- Ag4Sn2Se5 (space group P-1), P replacing Se (P_Se) (next to 6 Sn), 1/15 substitution: PBEsol density of electronic states g(E) within roughly 0.4 eV on either side of the Fermi level 0.456 states/eV per atom
- γ-MoC (space group P-6m2), Pb replacing Mo (Pb_Mo), 1/18 substitution: BLYP density of electronic states g(E) within roughly 0.4 eV on either side of the Fermi level 0.291 states/eV per atom
- SrGaSi (space group I41md): rev-vdW-DF2 density of electronic states g(E) within roughly 0.4 eV on either side of the Fermi level 0.435 states/eV per atom
- La2Pd6Zn (space group P-3m1), neutral Pd-site vacancy (V_Pd), supercell of 27 atoms: r²SCAN density of electronic states g(E) within roughly 0.4 eV on either side of the Fermi level 0.253 states/eV per atom
- Ti6TlSnC2 (space group Fm-3m): r²SCAN density of electronic states g(E) within roughly 0.4 eV on either side of the Fermi level 0.855 states/eV per atom, G_Hill 74.17 GPa, polycrystalline Young's modulus (Hill) 192.5 GPa, E_mix (ref. Ti3SnC and Ti3TlC, both Pm-3m) -9.738 meV/atom, ν_H 0.297, longitudinal acoustic velocity (polycrystalline average) 6.089 km s⁻¹
- Sc4BiS2 (space group P21/m), Pb replacing Bi (Pb_Bi), 1/4 substitution: HSE06 density of electronic states g(E) within roughly 0.4 eV on either side of the Fermi level 0.419 states/eV per atom
- Hf2TiMo3N6 (space group P1), neutral Hf-site vacancy (V_Hf) (site 2 of 2), supercell of 36 atoms: PBEsol density of electronic states g(E) within roughly 0.4 eV on either side of the Fermi level 0.368 states/eV per atom
- ordered In0.5Ga0.5Sb (space group C222), Sn replacing In (Sn_In) (site 2 of 2), 1/9 substitution: SOGGA (remark: doubtful: the cells may differ in a second way, such as a distortion that only some of them made, so their differences needn't come from the stated change) density of electronic states g(E) within roughly 0.4 eV on either side of the Fermi level 0.444 states/eV per atom
- Co5Ni2Ge4 (space group P3m1), neutral Ni-site vacancy (V_Ni) (14-fold site), supercell of 33 atoms: PBEsol density of electronic states g(E) within roughly 0.4 eV on either side of the Fermi level 0.905 states/eV per atom, spin polarization ratio near the Fermi energy -25.14 %, total magnetic moment per cell 6.953 μB, highest spin magnetic moment among all atomic sites 1.171 μB
- Sr2NiGe2 (space group C2/m), neutral Sr vacancy (8-fold site), 30-atom cell: PBEsol density of electronic states g(E) within roughly 0.4 eV on either side of the Fermi level 0.649 states/eV per atom
- Ru2PtNiAl4 (space group P4mm), In substituting for Ru (14-fold site), 1 in 8: rev-vdW-DF2 density of electronic states g(E) within roughly 0.4 eV on either side of the Fermi level 0.334 states/eV per atom
- PaP2 (space group P4/nmm), W replacing Pa (W_Pa), 1/8 substitution: HSE06 density of electronic states g(E) within roughly 0.4 eV on either side of the Fermi level 0.451 states/eV per atom
- CrMoRu6 (space group P-6m2): WC density of electronic states g(E) within roughly 0.4 eV on either side of the Fermi level 1.042 states/eV per atom
- Ti4Pd (space group I4/mmm), W replacing Ti (W_Ti) (next to 1 Pd and 13 Ti), 1/20 substitution: r2SCAN+SOC density of electronic states g(E) within roughly 0.4 eV on either side of the Fermi level 1.070 states/eV per atom
- Ca2Y3S6 (space group C2/m): SG4 (remark: doubtful) density of electronic states g(E) within roughly 0.4 eV on either side of the Fermi level 0.241 states/eV per atom
- Ba2Pt3ZnSi4 (space group P-4m2), neutral Zn-on-Pt antisite (5-fold site), 30-atom cell: PBEsol density of electronic states g(E) within roughly 0.4 eV on either side of the Fermi level 0.451 states/eV per atom
- AuSnSb (space group P3m1): r2SCAN+D3(BJ) density of electronic states g(E) within roughly 0.4 eV on either side of the Fermi level 0.449 states/eV per atom
- Ti3InO (space group Cmcm): HSE06 density of electronic states g(E) within roughly 0.4 eV on either side of the Fermi level 0.404 states/eV per atom
- TiTaNb3 (space group P-1), neutral Ti vacancy, 30-atom cell: r2SCAN+SOC density of electronic states g(E) within roughly 0.4 eV on either side of the Fermi level 1.334 states/eV per atom
- TiCo (space group Pm-3m), Ni replacing Co (Ni_Co), 1/16 substitution: PBEsol density of electronic states g(E) within roughly 0.4 eV on either side of the Fermi level 1.141 states/eV per atom, spin polarization ratio near the Fermi energy 10.46 %, total magnetic moment per cell 9.851 μB, highest spin magnetic moment among all atomic sites 0.766 μB
- Mg3Ga (space group Pmmn), Hg replacing Ga (Hg_Ga), 1/8 substitution: HLE17 density of electronic states g(E) within roughly 0.4 eV on either side of the Fermi level 0.385 states/eV per atom
- TaWCo9Cu (space group R3m), Ti replacing Ta (Ti_Ta), 1/4 substitution: r2SCAN+rVV10 (remark: doubtful) density of electronic states g(E) within roughly 0.4 eV on either side of the Fermi level 0.761 states/eV per atom, spin polarization ratio near the Fermi energy -62.11 %, total magnetic moment per cell 39.73 μB, highest spin magnetic moment among all atomic sites 1.680 μB
- Ti2CO (space group I41/amd): r²SCAN density of electronic states g(E) within roughly 0.4 eV on either side of the Fermi level 0.373 states/eV per atom
- Hf3TaS2Se6 (space group P2/m): r2SCAN+SOC density of electronic states g(E) within roughly 0.4 eV on either side of the Fermi level 0.285 states/eV per atom